DFT results

Formula & Space group & System & Functional & Remark & Result \\
\hline
monoclinic HfO2 & P21/c & Al on Hf's site next to a vacancy of O, on the O site with 3 Hf neighbours at a mean 2.08 Å, net spin 1 μB at charge +2 and 0 μB at charge +1, in a metastable form at charge +1 & HISS & from an extrapolated curve; such barriers missed their lab check, and real ones can be far lower & Marcus barrier height for electron trapping at the defect with charge +2 2.03 eV \\
MgO & - & interstitial hydrogen, total magnetic moment 0 μB for q = +1 and 1 μB for q = 0 & DD-r2SCAN & one charge is never the lowest (negative U); other motions may carry the capture; one vibration describes it poorly; from an extrapolated curve; such barriers missed their lab check, and real ones can be far lower & E_b (Marcus), hole capture, q = 0 0.54 eV \\
bixbyite In2O3 & Ia-3 & Co on In's site, on the In site with 6 O neighbours at a mean 2.18 Å, net spin 4 μB at charge 0 and 3 μB at charge -1 & DD-r2SCAN & the carrier changes its orbital on the way; a real capture probably passes through an excited state; the host also self-traps holes; such barriers missed their lab check, and real ones can be far lower & E_b (Marcus), hole capture, q = -1 0.62 eV \\
wurtzite AlN & P63mc & Mn on Al's site, net spin 4 μB at charge 0 and 5 μB at charge -1 & HISS & such barriers missed their lab check, and real ones can be far lower & E_b (Marcus), hole capture, q = -1 0.67 eV \\